{"compound": "barium antimonate", "space_group": "No. 162", "system": "temperature: 300", "method": "PBEsol", "PBEsol phonon thermal conductivity in the c direction at 300 K from the Boltzmann transport equation [W/(m·K)]": 3.56}
{"compound": "LiCu5I6", "space_group": "P3m1", "method": "HSE06", "calculated Eg^dir [eV]": 3.10, "calculated band gap with SOC [eV]": 2.81}